According to r2SCAN, GeHfNbO16SmZr4(1 2 2) (P2221) has a surface energy of 1.4 J/m².
At the r2SCAN level, rock-salt scandium monoselenide shows a density of 5.06 g/cm³, an energy above competing phases of 33 meV/atom and a states at Fermi level of 0.59 per eV per atom.
At the r2SCAN level, Ga3LiS2Sb2 (P-4m2) shows a magnetic moment of 0.0 μB per atom.
According to HSE06, Bi2Ge4S2Se5 (Cm) has a calculated band gap of 0.8 eV.